Simulation summary

We ran r²SCAN on HSE06 geometries on a vanadium-on-Si substitution neighboring a H interstitial in 4H-SiC (4H polytype, charge +1, spin 1/2, on the quasi-cubic site of Si, about C1 symmetry, nucleus: C with 4 Si at 1.85 to 1.89 Å, 3.95 Å from the atom with the most spin) (remark: in a test radical the isotropic part was over 25% off the all-electron value) and found that its isotropic ¹³C hyperfine coupling constant is 11.0 MHz and its b(¹³C) (where A∥ = a + 2b) is 1.33 MHz.
We ran r²SCAN on HSE06 geometries on As on C's site next to Be on C's site in C (space group Fd-3m) (charge 0, spin 1/2, about C3v symmetry, nucleus: C with 4 C at 1.53 to 1.54 Å, 4.91 Å from the atom with the most spin, mean of 3 alike) (remark: in a test radical the isotropic part was over 25% off the all-electron value) and found that its isotropic ¹³C hyperfine coupling constant is 14.8 MHz and its b(¹³C) (where A∥ = a + 2b) is 2.30 MHz.